{"formula": "bare Ru(0001) versus α-cristobalite SiO2(101) with 4.9 Si-H per nm²", "case": "initial uptake of tricarbonyl(trimethylenemethane)ruthenium after the inhibitor (dimethylamino)trimethylsilane (100 Pa; a layer with a one-molecule gap in each cell wherever it stays), precursor supplied at 10 Pa", "xc": "transition-state theory on rev-vdW-DF2//r2SCAN+rVV10 (no better than guessing on published processes)", "remark": "this method missed its lab check on sticking probabilities; first steps on ideal surfaces, not a film's selectivity; this approach missed its lab check on selectivity; uptake on H-terminated cristobalite may be too high; uptake on Ru(0001) may be too high", "log10 of the uptake rate on Ru(0001) over that on H-terminated cristobalite (150 °C)": 22.6, "log10 of the uptake rate on Ru(0001) over that on H-terminated cristobalite (250 °C)": 18.9, "log10 of the uptake rate on Ru(0001) over that on H-terminated cristobalite (350 °C)": 16.3}